When ordered Sn₀.₂₅Si₀.₇₅ (112̄0) in P3m1 (hydrogen-terminated film, 6.1 Å thick) is calculated with HSE03, the ionization potential is 5.44 eV.
We ran DFT-PBE on an ultrathin sheet of ZrSnSe₄ and found that its work function is 5.94 eV.
We ran DFT-PBEsol on Ag₃W in Fm3̄m and found that its volume is 16.2 Å³ per atom.
We ran DFT-PBEsol on a neutral N vacancy (site 4 of 6) in Ga5AlN6 in P3m1 (48-atom cell, from the pure elements) (remark: doubtful) and found that its formation energy is 3.67 eV.
We ran DFT (LDA) on the (110) surface of HfSiO4 in F-43m (11.7 Å film) (remark: doubtful: it includes the strain energy of another functional's geometry) and found that its surface energy is 1.66 J/m².
We ran DFT-PBEsol on Hg₃Zn₃S₄Se₂ in P3m1 and found that its lattice constant a is 4.012 Å and its lattice constant c is 20.03 Å.
We ran SCAN on ordered Sr₀.₅Ca₀.₅PbO₃ in I4̄2m and found that its theoretical band gap is 0.45 eV.
When an ultrathin sheet of ordered Hf₀.₅Zr₀.₅Se₂ in P2₁/m (2 monolayers) is calculated with PET-OMat-S+D3(BJ) (machine-learned potential), the cleavage energy is 0.46 J/m².
In the lab, C (graphite, P63/mmc) shows a vacancy formation energy of 7 eV. We ran SCC-DFTB+LJ (tight binding) on a neutral C vacancy in rhombohedral graphite (C) in R-3m (32-atom cell, from the pure elements) (remark: doubtful: it includes the strain energy of another functional's geometry) and found that its formation energy is 8.22 eV.
When ordered Sr₀.₅Ca₀.₅S₀.₅Te₀.₅ (112̄0) in R3m (d_slab = 11.0 Å) is calculated with DFT-PBE, the mean distance to the nearest neighbour is 2.920 Å, the distance between the film's outermost nuclei is 9.360 Å and the shortest distance between two atoms is 2.779 Å.
We ran DFT-PBEsol on ordered Sc₀.₆Ga₀.₄N (100) in C2/m (d_slab = 9.0 Å) and found that its mean distance to the nearest neighbour is 2.027 Å, its distance between the film's outermost nuclei is 7.870 Å and its shortest distance between two atoms is 1.889 Å.
When BaPSe3 in P21/c is calculated with hybrid DFT (HSE06), the theoretical smallest direct gap is 3.136 eV.
We ran DFT (LDA) on TiCuAl₄ (100) in P4/nmm (d_slab = 6.1 Å) and found that its work function is 4.48 eV.
We ran PET-OMat-S (machine-learned potential) on neutral antisite Zr on the Hf sublattice (ZrHf) (site 2 of 2) in ordered Hf₀.₅Zr₀.₂₅Ti₀.₂₅O₂ in P2 (pure-element reservoirs, 36-atom supercell) and found that its formation energy is 0.38 eV.
We ran DFT (r2SCAN) on a neutral Li vacancy in Li2PbGeS4 in I-42m (32-atom cell, from the pure elements) and found that its formation energy is 3.65 eV.
We ran DFT-PBE on SnF₂ in P4₁2₁2 and found that its lattice constant a is 5.245 Å and its lattice constant c is 8.461 Å.
When Si₂CGe in P3m1 is calculated with DFT-PBE, the density of states within about 0.4 eV of the Fermi level is 0.212 states/eV per atom.
When In₂AlSb₂As (112̄0) in P3m1 (d_slab = 6.6 Å) is calculated with DFT-PBEsol, the mean distance to the nearest neighbour is 2.634 Å, the distance between the film's outermost nuclei is 5.229 Å and the shortest distance between two atoms is 2.425 Å.
We ran DFT-PBEsol on a (010) slab of CoNiSi₂ (slab thickness of about 12 Å, indexed in the ordered cell, Co atoms nearest the surface replaced with Pt) and found that its mean distance to the nearest neighbour is 2.280 Å, its height between the outermost atoms is 10.79 Å and its distance from a replaced site to the nearest atom of the rest of the film is 2.310 Å.
We ran DFT-PBE on the (110) surface of KInS2 in I-42d (7.6 Å film) (remark: doubtful: it includes the strain energy of another functional's geometry) and found that its surface energy is 0.34 J/m².
When Ga substituting for Si (GaSi) (site 2 of 3) in ordered Ge₀.₂₅Si₀.₇₅O₂ in Pmmm (1 of 12 replaced) is calculated with DFT-PBEsol, the substitution energy is 4.27 eV.
We ran r2SCAN+D3(BJ) on the (110) surface of Cs2YAgF6 in Fm-3m (13.3 Å film) (remark: doubtful: it includes the strain energy of another functional's geometry) and found that its surface energy is 0.41 J/m².
When Ge substituting for P (GeP) in paraelectric CsH₂PO₄ (1 of 4 replaced) is calculated with DFT (r2SCAN), the substitution energy is 4.77 eV.
When the (11-20) surface of NaBiF4 in R-3m (4.0 Å film) is calculated with DFT (LDA), the ionization potential is 6.88 eV.